First-principles data

Within GGA-PBEsol, Ba3Gd2Se6 (I4/mmm, No. 139) (on the lattice of Ba3Lu2Se6) is found to have an electron effective mass of 0.83 mₑ.
Co8Fe4AlSi3 (Pm-3m) (+1.5% biaxial strain in the (001) plane) was studied in PET-OMat-S (machine-learned potential), where its E_strained − E_unstrained equals 2.984 meV per atom and its mean in-plane stress σ∥ (positive = tensile) equals 2.985 GPa.
Within r²SCAN, Ga5Al3P5As3 (Pm) is found to have a cell volume per atom of 21.6 Å³ per atom.
BaPtSi3 (I4mm, No. 107) (-4.5% biaxial strain in the (001) plane) was studied in GGA-PBEsol, where its electronic density of states near the Fermi level (within about 0.2 eV) equals 0.272 states/eV per atom, its E_strained − E_unstrained equals 50.72 meV per atom and its mean in-plane stress σ∥ (positive = tensile) equals -9.818 GPa.
Hg3S2Se (P-4m2, No. 115) was studied in r²SCAN (remark: doubtful: two programs disagree under PBEsol), where its k (589 nm) equals 0.778.
Within DFT-LDA, AlCo3 (Pm-3m, No. 221) (-1.5% biaxial strain in the (001) plane) is found to have a theoretical electronic band gap of 0.00 eV.
WAs (Cmcm) (-1.5% biaxial strain in the (001) plane) was studied in HSE, where its theoretical electronic band gap equals 0.00 eV.
Within r²SCAN+D3(BJ), ruthenium tetraoxide (RuO4) (C2/c, No. 15) (-1.5% uniaxial strain along [100]) is found to have a 50th-percentile optical transition energy of 4.672 eV, an E_strained − E_unstrained of 0.459 meV per atom and a uniaxial normal stress (compression negative) of -0.461 GPa.